Calculated properties

HSE06 on r²SCAN geometries predicts that an In atom (neighbours O at 2.05, 2.10, 2.15, 2.17 and 2.37 Å; nearest metal Ga at 3.03 Å; 4.1 Å from the defect) at an O vacancy holding one H (charge 0; as H on metal; the missing O was bonded to 1 In, 1 Ga and 1 Zn; nearest metals Zn at 1.7 Å, In at 2.0 Å, Ga at 2.4 Å, Ga at 3.4 Å and Ga at 3.6 Å) in a-InGaZnO4 obtained at a quenching rate of 3 K ps⁻¹ (remark: a learned potential made the glass; this form is never the stable one in HSE06) has an integrated s spin density within the atom's PAW sphere of 0.001 electrons, a p-projected spin density integrated over the atomic PAW sphere of -0.001 electrons and a l = 2 spin population in the atom's PAW augmentation sphere of 0.000 electrons.